one F atom replacing one O atom in a-InGaZnO4 at a reduced density of 5.53 g/cm³, where the host O had one 1.85 Å bond to Ga and two bonds to Zn of 1.87 and 1.97 Å; HSE06 (remark: a learned potential made the glass; not checked against measurements; one site in one model); reaction energy ΔE for V_O (charge 0) + ½F2 → filled site (charge +1) with E_F at the conduction band minimum (negative if favourable) -4.78 eV; reaction energy ΔE for V_O (charge +2) + ½F2 → filled site (charge +1) with E_F at the conduction band minimum (negative if favourable) -4.32 eV